Mo in Im-3m, (100) cleavage through a layer of substitutional La on Mo sites, 2.52 La per nm² or 1 per 4 primitive cells of the plane, neutral cell, cut between atomic planes 1.58 Å apart / r²SCAN (remark: r2SCAN probably overstates the clean faces' magnetism) / rigid separation energy in the large-separation limit: 6.083 J m-2
Ir3Ta in Pm-3m, cleavage on the (111) plane, L12 structure, cut between atomic planes 2.25 Å apart, with Ir and Ta outermost on both sides / r²SCAN / unrelaxed separation energy at an opening displacement of 1.05 Å: 3.767 J m-2 / unrelaxed separation energy at an opening displacement of 1.4 Å: 4.667 J m-2 / unrelaxed separation energy at an opening displacement of 1.9 Å: 5.424 J m-2 / unrelaxed separation energy at an opening displacement of 2.6 Å: 5.881 J m-2 / unrelaxed separation energy at an opening displacement of 3.6 Å: 6.071 J m-2 / rigid separation energy in the large-separation limit: 6.120 J m-2
FePt in P4/mmm, cleavage on the (001) plane, L10 structure, cut between atomic planes 1.86 Å apart, with Fe outermost on one side and Pt on the other / GGA-PBEsol / unrelaxed separation energy at an opening displacement of 1.4 Å: 3.806 J m-2 / unrelaxed separation energy at an opening displacement of 1.9 Å: 4.557 J m-2 / unrelaxed separation energy at an opening displacement of 2.6 Å: 5.031 J m-2 / unrelaxed separation energy at an opening displacement of 3.6 Å: 5.211 J m-2 / rigid separation energy in the large-separation limit: 5.253 J m-2
Ru in P63/mmc, cleavage through a sheet of Co on Ru sites in the (0001) plane, 5.26 Co per nm² or 1 per 3 primitive cells of the plane, neutral cell, cut between atomic planes 2.13 Å apart / r²SCAN / unrelaxed separation energy at an opening displacement of 2.2 Å: 5.044 J m-2 / rigid separation energy in the large-separation limit: 5.516 J m-2
MoSi2 in I4/mmm, (001) cleavage through a layer of substitutional Nb on Mo sites, C11b structure, 2.44 Nb per nm² or 1 per 4 primitive cells of the plane, neutral cell, cut between atomic planes 1.33 Å apart, with Si outermost on both sides / r²SCAN / unrelaxed separation energy at an opening displacement of 0.25 Å: 0.386 J m-2 / unrelaxed separation energy at an opening displacement of 0.45 Å: 1.003 J m-2 / unrelaxed separation energy at an opening displacement of 0.58 Å: 1.449 J m-2 / unrelaxed separation energy at an opening displacement of 0.65 Å: 1.690 J m-2 / unrelaxed separation energy at an opening displacement of 0.9 Å: 2.516 J m-2 / unrelaxed separation energy at an opening displacement of 1.4 Å: 3.783 J m-2
CoSi2 in Fm-3m, (111) cleavage through a layer of substitutional Ti on Co sites, fluorite-type structure, 2.05 Ti per nm² or 1 per 4 primitive cells of the plane, neutral cell, cut between atomic planes 1.53 Å apart, with Si outermost on both sides / r²SCAN / unrelaxed separation energy at an opening displacement of 0.25 Å: 0.380 J m-2 / unrelaxed separation energy at an opening displacement of 0.45 Å: 0.945 J m-2 / unrelaxed separation energy at an opening displacement of 0.65 Å: 1.515 J m-2 / unrelaxed separation energy at an opening displacement of 0.9 Å: 2.109 J m-2 / unrelaxed separation energy at an opening displacement of 1.4 Å: 2.800 J m-2 / unrelaxed separation energy at an opening displacement of 2.2 Å: 3.098 J m-2
Cu in Fm-3m, (111) cleavage through a layer of interstitial H, 2.01 H per nm² or 1 per 9 primitive cells of the plane, neutral cell, cut between atomic planes 2.06 Å apart / r²SCAN / rigid separation energy in the large-separation limit: 2.938 J m-2
RuAl in Pm-3m, cleavage along the (311) plane, cut between atomic planes 0.45 Å apart, with Ru outermost on one side and Al on the other / r²SCAN (remark: r2SCAN probably overstates the clean faces' magnetism) / unrelaxed separation energy at an opening displacement of 0.15 Å: 0.147 J m-2 / unrelaxed separation energy at an opening displacement of 0.3 Å: 0.508 J m-2 / unrelaxed separation energy at an opening displacement of 0.45 Å: 0.990 J m-2 / unrelaxed separation energy at an opening displacement of 0.6 Å: 1.525 J m-2 / unrelaxed separation energy at an opening displacement of 0.8 Å: 2.238 J m-2 / unrelaxed separation energy at an opening displacement of 1.05 Å: 3.049 J m-2
Ir in Fm-3m, cleavage through a sheet of interstitial H in the (111) plane, 7.82 H per nm² or 1 per 2 primitive cells of the plane, neutral cell, cut between atomic planes 2.22 Å apart / r²SCAN / unrelaxed separation energy at an opening displacement of 0.25 Å: 0.451 J m-2 / unrelaxed separation energy at an opening displacement of 0.39 Å: 0.868 J m-2 / unrelaxed separation energy at an opening displacement of 0.45 Å: 1.050 J m-2 / unrelaxed separation energy at an opening displacement of 0.65 Å: 1.615 J m-2 / unrelaxed separation energy at an opening displacement of 0.9 Å: 2.170 J m-2 / unrelaxed separation energy at an opening displacement of 1.4 Å: 2.824 J m-2
Os in P6_3/mmc, cleavage along the (10-10) plane, cut between atomic planes 1.58 Å apart / r²SCAN (remark: r2SCAN probably overstates the clean faces' magnetism) / unrelaxed separation energy at an opening displacement of 1.05 Å: 4.662 J m-2 / unrelaxed separation energy at an opening displacement of 1.4 Å: 5.848 J m-2 / unrelaxed separation energy at an opening displacement of 1.9 Å: 6.818 J m-2 / unrelaxed separation energy at an opening displacement of 2.6 Å: 7.367 J m-2 / unrelaxed separation energy at an opening displacement of 3.6 Å: 7.600 J m-2 / rigid separation energy in the large-separation limit: 7.670 J m-2
Ni2Si in Pnma, cleavage along the (001) plane, Co2Si-type structure, axes b < a < c, cut between atomic planes 0.63 Å apart, with Ni outermost on both sides / r²SCAN / unrelaxed separation energy at an opening displacement of 0.15 Å: 0.155 J m-2 / unrelaxed separation energy at an opening displacement of 0.3 Å: 0.511 J m-2 / unrelaxed separation energy at an opening displacement of 0.45 Å: 0.954 J m-2 / unrelaxed separation energy at an opening displacement of 0.5 Å: 1.110 J m-2 / unrelaxed separation energy at an opening displacement of 0.6 Å: 1.421 J m-2 / unrelaxed separation energy at an opening displacement of 0.8 Å: 2.019 J m-2
AlN in P6_3mc, (10-10) cleavage through a layer of substitutional C on Al sites, wurtzite structure, 1.62 C per nm² or 1 per 4 primitive cells of the plane, neutral cell, cut between atomic planes 1.79 Å apart, with Al and N outermost on both sides / r²SCAN / unrelaxed separation energy at an opening displacement of 0.25 Å: 0.609 J m-2 / unrelaxed separation energy at an opening displacement of 0.41 Å: 1.313 J m-2 / unrelaxed separation energy at an opening displacement of 0.45 Å: 1.499 J m-2 / unrelaxed separation energy at an opening displacement of 0.65 Å: 2.374 J m-2 / unrelaxed separation energy at an opening displacement of 0.9 Å: 3.222 J m-2 / unrelaxed separation energy at an opening displacement of 1.4 Å: 4.405 J m-2
GaP in F-43m, cleavage along the (111) plane, cut between atomic planes 2.36 Å apart, with Ga outermost on one side and P on the other / r²SCAN / unrelaxed separation energy at an opening displacement of 1.4 Å: 2.331 J m-2 / unrelaxed separation energy at an opening displacement of 1.9 Å: 2.824 J m-2 / unrelaxed separation energy at an opening displacement of 2.6 Å: 3.138 J m-2 / unrelaxed separation energy at an opening displacement of 3.6 Å: 3.253 J m-2
LiTaO3 in R3c, cleavage on the (11-20) plane, LiNbO3-type structure, a corrugated cut whose sides interlock by 0.72 Å, with O outermost on both sides / r²SCAN / unrelaxed separation energy at an opening displacement of 0.15 Å: 0.135 J m-2 / unrelaxed separation energy at an opening displacement of 0.3 Å: 0.476 J m-2 / unrelaxed separation energy at an opening displacement of 0.45 Å: 0.932 J m-2 / unrelaxed separation energy at an opening displacement of 0.6 Å: 1.439 J m-2 / unrelaxed separation energy at an opening displacement of 0.8 Å: 2.114 J m-2 / unrelaxed separation energy at an opening displacement of 1.05 Å: 2.869 J m-2